Task: estimate the r²SCAN+rVV10 result for a neutral Cd vacancy defect (Vac_Cd) in orthorhombic BaCdSb2 [Pnma].
Answer: vacancy-induced Δμ_tot 0.00 μB